First-principles data

Crystal; Space group; Functional; Remark; DOS within ~0.2 eV of EF [states/eV per atom]
Hg4CBr4; I4/mmm; PBE; doubtful; 0.189